formula; case; method; remark; result
gaseous VO(OiPr)3; name: triisopropoxooxovanadium; G0W0@ωB97X-D3(BJ)//ωB97X-D3(BJ); not checked against measurements; "ionisation energy of occupied level 19, counted from the highest, degenerate levels grouped 24.4 eV; ionisation energy of occupied level 20, counted from the highest, degenerate levels grouped 27.5 eV; ionisation energy of occupied level 21, counted from the highest, degenerate levels grouped 30.0 eV"
gaseous CoCp(vtms); name: (cyclopentadienyl)(vinyltrimethylsilane)cobalt; G0W0@ωB97X-D3(BJ)//ωB97X-D3(BJ); not checked against measurements; "ionisation energy of occupied level 19, counted from the highest, degenerate levels grouped 11.1 eV; ionisation energy of occupied level 20, counted from the highest, degenerate levels grouped 11.2 eV; ionisation energy of occupied level 21, counted from the highest, degenerate levels grouped 12.8 eV; ionisation energy of occupied level 22, counted from the highest, degenerate levels grouped 12.8 eV; ionisation energy of occupied level 23, counted from the highest, degenerate levels grouped 13.5 eV; ionisation energy of occupied level 24, counted from the highest, degenerate levels grouped 13.5 eV"
gaseous Zr(MeCp); name: (methylcyclopentadienyl)zirconium; G0W0@ωB97X-D3(BJ)//ωB97X-D3(BJ); "not checked against measurements; a ground state's spin is unsure"; "ionisation energy of occupied level 19, counted from the highest, degenerate levels grouped 26.5 eV; ionisation energy of occupied level 20, counted from the highest, degenerate levels grouped 33.7 eV; ionisation energy of occupied level 21, counted from the highest, degenerate levels grouped 35.4 eV"
gaseous Ga(OEt)2; name: diethoxogallium; G0W0@ωB97X-D3(BJ)//ωB97X-D3(BJ); not checked against measurements; "ionisation energy of occupied level 19, counted from the highest, degenerate levels grouped 23.9 eV; ionisation energy of occupied level 20, counted from the highest, degenerate levels grouped 26.2 eV; ionisation energy of occupied level 21, counted from the highest, degenerate levels grouped 26.3 eV; ionisation energy of occupied level 22, counted from the highest, degenerate levels grouped 30.2 eV"